Simulation summary

The band of the rock of CH3 bonded to Si (the 3rd highest in wavenumber of 4 such; one mode per cell) at the reacting site after the step O-H* + SiMe3Cl → O-SiMe2Cl* + CH4 on α-cristobalite SiO2(101) slab bearing 4.9 single silanols (≡Si-OH) per square nanometer of surface (1.6 nm² per periodic cell) was studied in rev-vdW-DF2 (remark: not checked against measurements; the product may have lower forms), where its IR intensity per cell from the dynamic dipole normal to the surface equals 0.0 km/mol.
Within transition-state theory on rev-vdW-DF2//r²SCAN+rVV10, the reaction C3H9OSi* + H* → C3H10OSi at a full inhibitor layer of (diethylamino)trimethylsilane (bound by SiMe3(NEt2) + H* → SiC3H9* + C4H11N; 2.7 per nm²) on amorphous Al2O3 with 7.2 OH per nm² (1.11 nm² cell) (remark: r2SCAN+rVV10 missed its lab check on layers' densities and losses; one patch of a glass that a learned potential made; the slab has a lower form) is found to have a common logarithm of the net per-site reaction rate in s⁻¹ at 150 °C, competition from other reactions ignored of 6.1, a common logarithm of the net per-site reaction rate in s⁻¹ at 250 °C, competition from other reactions ignored of 8.6, a common logarithm of the net per-site reaction rate in s⁻¹ at 350 °C, competition from other reactions ignored of 10.1 and a common logarithm of the net per-site reaction rate in s⁻¹ at 450 °C, competition from other reactions ignored of 10.9.
H interstitial defect in a low-density amorphous InGaZnO4 network (4.75 g cm⁻³) (+1 charge state, OH with O bonded to Zn×2 (2.02/2.12 Å) and In (2.15 Å), d(H···O) = 1.92 Å to the next O) was studied in DFT-r2SCAN (remark: a learned potential made the glass; this method's wavenumbers just missed their lab check), where its harmonic O–H stretch wavenumber equals 3486 cm^-1, its d(O–H) equals 0.978 angstrom and its net atomic charge of H from Bader analysis equals 0.59 e.
Within DFT-PBEsol, Ag_Co in B20 cobalt monosilicide (P2_13) (remark: not checked against measurements) is found to have a V_rel of 8.5 Å3, a slope of the defect formation energy versus biaxial strain in the (001) plane (tensile positive) of -156 meV/% and a strain coefficient of the formation energy for uniaxial stress along [100], tension positive of -56 meV/%.
Within HSE06 on r²SCAN+rVV10 geometries, Hf0.5Zr0.5O2:Al,Ge (P21/c monoclinic), Al on 12.5% and Ge on 6.25% of cation sites, compensating vacancies on 3.12% of O sites (zero stress, one Hf13Zr13Al4Ge2O62 special quasirandom structure (SQS)) (remark: not checked against measurements; the polar phase is strongly distorted) is found to have an energy of the highest filled state with respect to the polar Pca2_1 phase's, with the anions as the alignment reference of 0.07 eV and a ΔE_CBM vs polar Pca21 phase (anion alignment) of -0.13 eV.
Within ωB97X-D3(BJ), gaseous InMe(NH2)2⁺ (doublet, cation of: diamido(methyl)indium) (remark: a structure keeps a stray imaginary mode) is found to have a zero point energy (ZPE) of 2.294 eV.
gas-phase NH3⁺ formation via e⁻ + Ru(CO)(NH3) → Ru(CO) + NH3⁺ + 2e⁻ was studied in CCSD(T)//ωB97X-D3(BJ) (remark: not checked against measurements), where its thermochemical threshold E_th(0 K) equals 11.40 eV.
Within r²SCAN+rVV10, an Ag(100) substrate with a pseudomorphic Ru coating (overlayer coverage Θ = 1 monolayer) is found to have a work function of 4.59 eV, a shortest bond from the contact layer to a substrate Ag atom of 2.82 angstrom, a Bader atomic charge averaged over the first layer of 0.03 e, a layer-resolved Hirshfeld spin moment per atom of the top layer, absolute value of 2.27 Bohr magnetons and a d-band center (ε_d) of the topmost layer relative to E_F of -1.07 eV.
An In atom (bonded to 6 O; 3.55 Å from the defect) at an O vacancy holding one H (charge -1; as H on metal; the missing O was bonded to 3 In; nearest metals In at 1.8 Å, In at 1.9 Å, In at 2.2 Å, In at 3.5 Å and In at 3.5 Å) in In2O3 (amorphous) was studied in DFT-r2SCAN (remark: such values missed their lab check, which had only other elements; a learned potential made the glass; it may ionize in a larger cell; metals trap two of the electrons, and in HSE06 such forms are almost never as stable as charge +1), where its nuclear quadrupole interaction constant C_Q(¹¹⁵In) equals 201 MHz and its η (EFG) equals 0.49.
aqueous [Hf(HO2)(OH)(H2O)5]²⁺ (dodecahedral, singlet, ligand bound by 1 O and 1 OH, protonated at coordinated O; ligand, in any protonation state: peroxide) was studied in ωB97M-V/SMD//B3LYP-D4 with 12 explicit outer waters, where its intrinsic atomic orbital charge summed over the explicit outer waters equals 0.67 e.
an O vacancy in a stack of amorphous Al2O3 between Mo(110) electrodes (7.3 Å from the electrode's outer plane at interface 2, in the amorphous Al2O3, at a site bonded to 3 Al, 8.9×10¹³ per cm²) was studied in DFT-r2SCAN (remark: one site in one model; not checked against measurements), where its formation energy at the metal gate Fermi level, chemical potential from O2 molecules equals 6.14 eV, its O scavenging energy, site to electrode interstitial (negative if favorable) equals 5.39 eV and its energy cost of taking O from this site to the nearer interface (negative = energy gain) equals 2.25 eV.
Within ωB97M(2)//PBE0-D3(BJ), the gas-phase reaction Y(OEt)3 + NH3 → Y(NH2)(OEt)2 + EtOH (remark: not checked against measurements) is found to have a ΔH_298K for the reaction of 81.2 kJ/mol.